- C₁₀H₁₈N₂O₆Zn₂ in #14: r2SCAN+rVV10 N 2p orbital occupancy per atom 3.6, normalized first moment of the occupied N 2p projected density of states about the VBM -4.85 eV, H 1s orbital occupancy per atom 0.7, normalized first moment of the occupied H 1s projected density of states about the VBM -5.11 eV, Zn 3d orbital occupancy per atom 9.9, normalized first moment of the occupied Zn 3d projected density of states about the VBM -4.23 eV
- Mn₂Pd₃ in #139: DFT (r2SCAN) Mn 3d orbital occupancy per atom 5.4, band center ε_3d − EF of occupied Mn states -3.45 eV, Pd 4d orbital occupancy per atom 9.4, band center ε_4d − EF of occupied Pd states -3.08 eV
- Ba₂Au₆GaAl in #12: DFT (r2SCAN) Ba 5p orbital occupancy per atom 6.0, band center ε_5p − EF of occupied Ba states -14.13 eV, Au 5d orbital occupancy per atom 9.7, band center ε_5d − EF of occupied Au states -4.68 eV, Ga 4s orbital occupancy per atom 1.4, band center ε_4s − EF of occupied Ga states -7.13 eV
- Na₃WO₄F in #62: DFT (r2SCAN) W 5d orbital occupancy per atom 3.2, normalized first moment of the occupied W 5d projected density of states about the VBM -3.04 eV, O 2p orbital occupancy per atom 4.9, normalized first moment of the occupied O 2p projected density of states about the VBM -1.47 eV, F 2p orbital occupancy per atom 5.8, normalized first moment of the occupied F 2p projected density of states about the VBM -0.88 eV
- monoclinic WO3 in P21/c: DFT (r2SCAN) W 5d orbital occupancy per atom 3.0, normalized first moment of the occupied W 5d projected density of states about the VBM -4.30 eV, O 2p orbital occupancy per atom 4.8, normalized first moment of the occupied O 2p projected density of states about the VBM -2.64 eV
- Gd₃AgO₆ in #2: DFT (r2SCAN) O 2p orbital occupancy per atom 4.9, normalized first moment of the occupied O 2p projected density of states about the VBM -1.88 eV
- KCuAu₂S₂ in #12: r2SCAN+rVV10 K 3p orbital occupancy per atom 6.0, normalized first moment of the occupied K 3p projected density of states about the VBM -14.40 eV, Cu 3d orbital occupancy per atom 9.7, normalized first moment of the occupied Cu 3d projected density of states about the VBM -2.42 eV, Au 5d orbital occupancy per atom 9.6, normalized first moment of the occupied Au 5d projected density of states about the VBM -4.18 eV
- Cs3BiO4 in P-1: DFT (r2SCAN) Cs 5p orbital occupancy per atom 5.9, normalized first moment of the occupied Cs 5p projected density of states about the VBM -7.18 eV, Bi 6s orbital occupancy per atom 1.0, normalized first moment of the occupied Bi 6s projected density of states about the VBM -8.08 eV, Bi 6p orbital occupancy per atom 1.2, normalized first moment of the occupied Bi 6p projected density of states about the VBM -2.90 eV
- Ba2CaPt2 in Immm: DFT (r2SCAN) Ba 5p orbital occupancy per atom 6.0, band center ε_5p − EF of occupied Ba states -14.00 eV, Pt 5d orbital occupancy per atom 9.5, band center ε_5d − EF of occupied Pt states -2.72 eV
- C₄H₆ClCuN₁₀ in #13: r2SCAN+rVV10 Cu 3d orbital occupancy per atom 9.5, normalized first moment of the occupied Cu 3d projected density of states about the VBM -1.06 eV, C 2p orbital occupancy per atom 2.4, normalized first moment of the occupied C 2p projected density of states about the VBM -6.44 eV, N 2p orbital occupancy per atom 2.9, normalized first moment of the occupied N 2p projected density of states about the VBM -5.64 eV
- Gd3BiO4Cl4 in Amm2: DFT (r2SCAN) Gd 5d orbital occupancy per atom 1.2, normalized first moment of the occupied Gd 5d projected density of states about the VBM -2.51 eV, Gd 4f orbital occupancy per atom 7.1, normalized first moment of the occupied Gd 4f projected density of states about the VBM -2.83 eV, Bi 6s orbital occupancy per atom 1.8, normalized first moment of the occupied Bi 6s projected density of states about the VBM -7.77 eV
- Hf3PtAu2Zn3 in P-62m: DFT (r2SCAN) Hf 5d orbital occupancy per atom 3.3, band center ε_5d − EF of occupied Hf states -2.62 eV, Pt 5d orbital occupancy per atom 9.1, band center ε_5d − EF of occupied Pt states -3.82 eV, Au 5d orbital occupancy per atom 9.4, band center ε_5d − EF of occupied Au states -5.83 eV
- Tl₂NbSCl₅ in #107: r2SCAN+rVV10 Tl 6s orbital occupancy per atom 2.0, normalized first moment of the occupied Tl 6s projected density of states about the VBM -3.15 eV, Tl 6p orbital occupancy per atom 0.7, Nb 4d orbital occupancy per atom 3.6, S 3p orbital occupancy per atom 4.3, normalized first moment of the occupied S 3p projected density of states about the VBM -1.26 eV
- Na₂Al₂O(BO₃)₂ in #163: DFT (r2SCAN) Al 3p orbital occupancy per atom 0.7, normalized first moment of the occupied Al 3p projected density of states about the VBM -3.29 eV, B 2p orbital occupancy per atom 1.1, normalized first moment of the occupied B 2p projected density of states about the VBM -4.04 eV, O 2p orbital occupancy per atom 5.1, normalized first moment of the occupied O 2p projected density of states about the VBM -2.22 eV
- Ti₃Si in #86: DFT (r2SCAN) Ti 3d orbital occupancy per atom 2.9, band center ε_3d − EF of occupied Ti states -1.26 eV, Si 3p orbital occupancy per atom 3.3, band center ε_3p − EF of occupied Si states -2.95 eV
- Sc₃GaO in #194: DFT (r2SCAN) O 2p orbital occupancy per atom 4.9, band center ε_2p − EF of occupied O states -6.83 eV